| Crystal | Symmetry | Case | Method | Result |
|---|---|---|---|---|
| LaTaO4 (lanthanum tantalate) | Cmc2_1 | vacant O site (Va_O) | r2SCAN, against HSE06's band edges | O vacancy donor level below the CBM 0.74 eV; deepest defect transition level, from the nearer of the VBM and CBM 0.91 eV |
| La2Sn2O7 (lanthanum stannate) | Fd-3m | vacant O site (Va_O) | r2SCAN, against HSE06's band edges | O vacancy donor level below the CBM 1.60 eV; deepest defect transition level, from the nearer of the VBM and CBM 1.60 eV |
| Ba2O6ThZr | P2_1/c | vacant O site (Va_O) | r2SCAN, against HSE06's band edges | O vacancy donor level below the CBM 1.04 eV; deepest defect transition level, from the nearer of the VBM and CBM 2.13 eV |
| HfZrO4 (HZO) | Pc | vacant O site (Va_O) | r2SCAN, against HSE06's band edges | O vacancy donor level below the CBM 1.85 eV; acceptor level above the VBM 4.96 eV; deepest defect transition level, from the nearer of the VBM and CBM 2.04 eV |
| tetragonal lithium indium oxide | - | vacant O site (Va_O) | r2SCAN, against HSE06's band edges | O vacancy donor level below the CBM 0.83 eV; deepest defect transition level, from the nearer of the VBM and CBM 0.83 eV |
| BaO6SrZr2 | Pmc2_1 | vacant O site (Va_O) | r2SCAN, against HSE06's band edges | O vacancy donor level below the CBM 0.57 eV; deepest defect transition level, from the nearer of the VBM and CBM 1.28 eV |
| rhombohedral lanthanum aluminate | - | vacant O site (Va_O) | r2SCAN, against HSE06's band edges | O vacancy donor level below the CBM 1.37 eV; deepest defect transition level, from the nearer of the VBM and CBM 1.81 eV |